First-principles data

According to ωB97X-D3(BJ), gaseous BiH3⁻ (doublet, anion of: bismuth trihydride) (remark: the ion is at best metastable) has a zero-point energy of 0.344 eV.